* SrPdO3 in Pnma: HSE06 calculated band gap 2.5 eV
* Hf$_5$Ta$_3$W$_4$C$_{12}$ in C2/m, neutral point defect Va$_{\mathrm{C}}$: r2SCAN change of the net moment by a vacancy 0.00 μB
* chalcostibite CuSbS$_2$ in Pnma, (001) facet: r2SCAN+D4 ionization potential 4.4 eV [lab value: CuSbS2 (Pnma): ionisation energy = 4.98 eV (surface cleaned in vacuo, no thermal treatment, Sb- and S-rich surface, XPS)]
* TaCoNi2 in Amm2: r2SCAN magnetic moment 0.0 μB/atom
* Y2V2Si3O12 in I-42d: r2SCAN+U+rVV10 shear modulus 65 GPa, Young's modulus 172 GPa
* Ru4GeSi5 in Pca21: HSE06 formation energy -0.7 eV/atom
* Hf$_4$O$_7$(CO$_3$) in P2$_1$: r2SCAN density 8.47 g/cm³, energy above competing phases 101 meV/atom, cohesive energy 7.31 eV/atom
* Sc$_6$HfB$_8$N$_2$Cl in R3m: r2SCAN shear modulus 158 GPa, Young's modulus 363 GPa
* LiGaNb$_2$Se$_4$Cl$_3$ in R3: optB86b-vdW volume 24 Å³/atom
* PbSnS$_2$ in Pm: vdW-DF3-opt2 volume 25 Å³/atom
* Co$_5$O$_6$(OH)$_4$ in Pnma: r2SCAN+U formation energy -1.1 eV/atom
* Y$_2$BiScS$_6$ in Ibca, (111) facet: r2SCAN surface energy 0.5 J/m2
* BeAu2O4 in I41/a: r2SCAN+rVV10 bulk modulus 163 GPa
* B8 BeTe, (11$\bar{2}$0) facet: r2SCAN+rVV10 surface energy 0.2 J/m2
* TaMnB in Pnma: r2SCAN calculated band gap 0.0 eV
* Bi$_2$W$_3$O$_{12}$ in P6$_3$, (10$\bar{1}$2) facet: r2SCAN+U+rVV10 (remark: may be polar) surface energy 0.8 J/m2